First-principles data

formula  case  method  remark  quadrupole coupling C_Q of ⁶⁷Zn [MHz]
amorphous InGaZnO4 generated with a cooling rate of 3 K/ps  Zn atom (bonded to 4 O at 1.94 to 2.15 Å), undefected host, quenched structure no. 8  r2SCAN with semicore states  such values missed their lab check; a learned potential made the glass  35.5